Simulation summary

1. amorphous indium gallium zinc oxide with an atomic ratio of In:Ga:Zn = 2:1:1, metal with a share of the trapped electrons at an O vacancy holding one H (charge -1; with two electrons trapped on metals): LAK ΔSCF on r²SCAN geometries (remark: not checked against measurements; a learned potential made the glass; without the cell's charged background, about 0.2 eV higher per unit of positive charge; most sites may ionize in a larger cell; some sites aren't minima in HSE06; some sites include a lasting rearrangement of the glass; most sites are probably less stable than at charge +1) In 3d ⟨ΔEb⟩ over 17 In sites (zero at the mean In binding energy of the film without defects) -0.47 eV, lowest In 3d binding energy shift among 17 In sites with respect to the In average in the defect-free film -0.81 eV, highest In 3d core-level shift among 17 In sites, relative to the mean In 3d binding energy of the defect-free film -0.12 eV, In 3d core-level shift (CLS) averaged over the 4 sites with 3 O as bonded neighbours and referenced to the mean In binding energy in the defect-free film -0.51 eV, In 3d core-level shift (CLS) averaged over the 10 sites with 4 O as bonded neighbours and referenced to the mean In binding energy in the defect-free film -0.42 eV
2. Pca2₁ ZrO₂ with 6.25% Sc on cation sites, compensated by vacancies on 1.56% of O sites, zero pressure, single Zr₃₀Sc₂O₆₃ SQS realization, uniform (no nucleation or domain walls) switching via Pbcm with through-plane O displacement past the cations: LDA (remark: the same calculation in r2SCAN+rVV10 missed its lab check; real films switch at far lower fields) ideal coercive field from the steepest point of the switching energy profile, forward 15.4 MV/cm, ideal coercive field from the steepest point of the switching energy profile, backward 15.0 MV/cm
3. Sc-substituted wurtzite GaN (25% of all cation sites) with neighboring c-plane cation layers filled one by one, supercell of Ga₃₆Sc₁₂N₄₈, σij = 0 for all components: LDA a lattice parameter 3.222 Å, lattice constant c 5.224 Å
4. gaseous ZrClI⁻, doublet, anion of: chloroiodozirconium: ωB97M-V//ωB97X-D3(BJ) (remark: a ground state's spin is unsure) ΔEel(doublet → quartet) 0.29 eV
5. bare W(110), one impact of a neutral 35 eV Ar atom, incident along the normal, aimed at a point 0.1 Å from the highest W atom, on a line that passes 0.10 Å from W at the top and 1.48 Å from W 2.1 Å below the top, slab at 0 K, depths below the host's highest atom, negative above it: r²SCAN molecular dynamics (remark: one trajectory, not a mean) ΔE_pot at 33 fs 4.32 eV, ΔE_pot at 40.4 fs 3.69 eV, ΔE_pot at 47.6 fs 6.99 eV, ΔE_pot at 54.7 fs 9.48 eV, ΔE_pot at 99.4 fs 12.41 eV, ΔE_pot at 309.4 fs 7.94 eV
6. formation of cyclo[C(CH₂CH₃)CH₂CH₂CHCHCH]* and H* from cyclo[C(CH₂CH₃)CH₂CH₂CH₂CHCH]* on the Mo(110) facet: rev-vdW-DF2 (remark: this method missed its lab check) activation barrier relative to the adsorbed reactant 0.23 eV
7. TaN in Fm-3m, in shear on (110) along [1-10], other stresses relaxed: r²SCAN (remark: in r2SCAN the structure is unstable, or nearly so, even before it's strained) volumetric strain at a shear strain of 1.4% 0.0 %, volumetric strain at a shear strain of 3.5% 0.2 %, volumetric strain at a shear strain of 7% 0.9 %, volumetric strain at a shear strain of 10.5% 1.9 %, volumetric strain at a shear strain of 12.2% 2.6 %, volumetric strain at a shear strain of 13% 2.9 %
8. the gas-phase reaction SiBr4 + H2O → SiBr3(OH) + HBr: ωB97M(2)//PBE0-D3(BJ) (remark: not checked against measurements; the barrier from the reactants' complex may be much higher) HTS − ΣH(separated reactants) at 298 K, one step 83.8 kJ mol⁻¹
9. scission of surface-bound Hf(NH₂)I₂ into surface-bound HfI₂ and NH₂ on the Hf/N termination of HfN(100): RPBE//rev-vdW-DF2 activation barrier relative to the adsorbed reactant 1.07 eV
10. Nb in Im-3m, interstitial H at the 1/2⟨111⟩ screw dislocation, Burgers vector 1/2⟨111⟩, line along ⟨111⟩, one defect per 8.5 Å of line: PBEsol shortest bond length of H at the dislocation core 1.97 Å, net charge of H at the dislocation core from Löwdin population analysis -0.12 e, lowest-energy site to core center distance 2.2 Å, excess Voronoi volume of its most stable site in the clean dislocation core 1.8 %
11. bare RuAl(110), C atom (in C2CoNO3; bonded to O and Co, and to 2 Ru and Al of the surface) of reacted Co(CO)3(NO) (split into C2CoNO3 (on Al and Ru) and CO (on Ru)), coverage 1.00 per nm²: r²SCAN ΔSCF on r²SCAN+rVV10 geometries (remark: not checked against measurements; other products may be lower) C 1s BE shift (adsorbate-free surface WF added, ref. C bound to O and Co in Co(CO)₃(NO) gas) -3.83 eV, initial-state part of the C 1s shift (relative to C bonded to O and Co in gaseous Co(CO)3(NO), after adding the adsorbate-free surface's work function) -0.33 eV, final-state (screening) part of the C 1s shift (relative to C bonded to O and Co in gaseous Co(CO)3(NO), after adding the adsorbate-free surface's work function) -3.50 eV
12. gaseous WOCl4(SMe2)⁺, doublet, in loosely held pieces, cation of: tetrachloro(dimethyl sulfide)oxotungsten: ωB97X-D3(BJ) (remark: DFT may falsely share the charge between the ion's pieces) ZPE 2.347 eV